{"formula": "Sr₂CuSi", "sg": "R3m", "case": "(112̄0) slab, 6.2 Å film", "xc": "MS-B86bl", "remark": "doubtful: it includes the strain energy of another functional's geometry", "surface formation energy [J m⁻²]": 0.63}
{"formula": "Rb₂NiCl₅", "sg": "I4mm", "case": "(100) slab, 10.5 Å film", "xc": "PET-OMat-S (machine-learned potential)", "surface formation energy [J m⁻²]": 0.11}
{"formula": "KTlO₂", "sg": "R3̄m", "case": "(112̄0) slab, 5.2 Å film", "xc": "DFT-HSE06", "surface formation energy [J m⁻²]": 0.52}
{"formula": "TaFeSi", "sg": "Pnma", "case": "(100) slab, 9.2 Å film", "xc": "r2SCAN+rVV10", "remark": "doubtful: it includes the strain energy of another functional's geometry", "surface formation energy [J m⁻²]": 3.43}
{"formula": "La₂PtPd₂", "sg": "Immm", "case": "(001) slab, 8.0 Å film", "xc": "DFT-PBEsol", "surface formation energy [J m⁻²]": 1.41}
{"formula": "YScAl₂N₄", "sg": "R3m", "case": "(112̄0) slab, 7.8 Å film", "xc": "r2SCAN+SOC", "surface formation energy [J m⁻²]": 2.21}
{"formula": "CuZnGaSe₃", "sg": "Cm", "case": "(010) slab, 4.0 Å film", "xc": "r2SCAN+rVV10", "remark": "doubtful: it includes the strain energy of another functional's geometry", "surface formation energy [J m⁻²]": 0.45}
{"formula": "imiterite Ag₂HgS₂", "case": "(010) slab, 3.9 Å film", "xc": "r2SCAN+SOC", "remark": "doubtful: it includes the strain energy of another functional's geometry", "surface formation energy [J m⁻²]": 0.54}
{"formula": "LaScGa₂", "sg": "Fm3̄m", "case": "(110) slab, 10.0 Å film", "xc": "DFT (LDA)", "remark": "doubtful: it includes the strain energy of another functional's geometry", "surface formation energy [J m⁻²]": 1.15}
{"formula": "Ba4Sr4Ca5", "sg": "I4/m", "case": "(100) surface, 22.2 Å film", "xc": "DFT-HSE06", "remark": "doubtful: it includes the strain energy of another functional's geometry", "surface formation energy [J m⁻²]": 0.35}
{"formula": "MgLaNi₂Ga₂", "sg": "P3̄m1", "case": "(112̄0) slab, 8.4 Å film", "xc": "vdW-DF-C09", "remark": "doubtful: it includes the strain energy of another functional's geometry", "surface formation energy [J m⁻²]": 1.59}
{"formula": "WCrB", "sg": "Immm", "case": "(100) slab, 7.6 Å film", "xc": "PET-OMat-S (machine-learned potential)", "surface formation energy [J m⁻²]": 3.91}
{"formula": "Cu₅Ge", "sg": "C2/m", "case": "(100) slab, 7.6 Å film", "xc": "DFT-HSE06", "remark": "doubtful: it includes the strain energy of another functional's geometry", "surface formation energy [J m⁻²]": 1.32}
{"formula": "LiAlH4", "sg": "I41/a", "case": "(001) surface, 7.8 Å film", "xc": "DFT-r2SCAN", "surface formation energy [J m⁻²]": 0.16}
{"formula": "wurtzite MgS", "sg": "P6₃mc", "case": "(112̄0) slab, 10.1 Å film", "xc": "r2SCAN+D4", "remark": "doubtful: it includes the strain energy of another functional's geometry", "surface formation energy [J m⁻²]": 0.73}
{"formula": "Fe₇Co", "sg": "Fmmm", "case": "(110) slab, 4.0 Å film", "xc": "DFT-PBEsol", "surface formation energy [J m⁻²]": 2.95}
{"formula": "ScRuIn", "sg": "I4mm", "case": "(110) slab, 9.5 Å film", "xc": "r2SCAN+D3(BJ)", "surface formation energy [J m⁻²]": 1.87}
{"formula": "NiSn₆Bi", "sg": "C2/m", "case": "(110) slab, 17.1 Å film", "xc": "DFT-r2SCAN", "surface formation energy [J m⁻²]": 0.52}
{"formula": "GaNbO₄", "sg": "Pnc2", "case": "(010) slab, 9.3 Å film", "xc": "DFT (LDA)", "remark": "doubtful: it includes the strain energy of another functional's geometry", "surface formation energy [J m⁻²]": 2.00}
{"formula": "Ti₃WAl₂C₂", "sg": "P3m1", "case": "(112̄0) slab, 6.0 Å film", "xc": "r2SCAN+SOC", "remark": "doubtful: it includes the strain energy of another functional's geometry", "surface formation energy [J m⁻²]": 2.65}
{"formula": "MgAgAs-type ErNiSb", "case": "(110) slab, 4.4 Å film", "xc": "DFT-PBEsol", "surface formation energy [J m⁻²]": 1.19}
{"formula": "Ta₃V₂C₅", "sg": "I4/mmm", "case": "(110) slab, 4.3 Å film", "xc": "PET-OMAD-S (machine-learned potential)", "surface formation energy [J m⁻²]": 1.67}
{"formula": "Ge₂Te₃", "sg": "R3̄m", "case": "(112̄0) slab, 8.1 Å film", "xc": "mBEEF", "remark": "doubtful: it includes the strain energy of another functional's geometry", "surface formation energy [J m⁻²]": 0.12}
{"formula": "Cd₄S₃Te", "sg": "R3m", "case": "(112̄0) slab, 8.5 Å film", "xc": "DFT-PBEsol", "surface formation energy [J m⁻²]": 0.31}
{"formula": "Co₂NiAl₃", "sg": "P3m1", "case": "(112̄0) slab, 6.7 Å film", "xc": "DFT-r2SCAN", "remark": "doubtful", "surface formation energy [J m⁻²]": 1.59}
{"formula": "Au₄Al", "sg": "Cmmm", "case": "(010) slab, 14.6 Å film", "xc": "r2SCAN+SOC", "surface formation energy [J m⁻²]": 1.07}
{"formula": "SrAu3", "sg": "R-3m", "case": "(11-20) surface, 11.7 Å film", "xc": "WC", "remark": "doubtful: it includes the strain energy of another functional's geometry", "surface formation energy [J m⁻²]": 0.85}
{"formula": "Ir₃Zn", "sg": "I4/mmm", "case": "(100) slab, 7.6 Å film", "xc": "PET-OMAD-S (machine-learned potential)", "surface formation energy [J m⁻²]": 2.58}
{"formula": "Pd₂Au₃CuSn₆", "sg": "P3̄m1", "case": "(101̄0) slab, 3.6 Å film", "xc": "PET-OMat-S (machine-learned potential)", "surface formation energy [J m⁻²]": 0.59}
{"formula": "MgLa₂Co₂", "sg": "C2/m", "case": "(100) slab, 8.7 Å film", "xc": "rMS-RPBEl", "remark": "doubtful: it includes the strain energy of another functional's geometry", "surface formation energy [J m⁻²]": 0.85}
{"formula": "Ta₂PdAl₃", "sg": "P6₃/mmc", "case": "(101̄0) slab, 4.5 Å film", "xc": "DFT-PBEsol", "surface formation energy [J m⁻²]": 2.32}
{"formula": "KLiCu₂Br₄", "sg": "I222", "case": "(001) slab, 12.5 Å film", "xc": "DFT-r2SCAN", "surface formation energy [J m⁻²]": 0.11}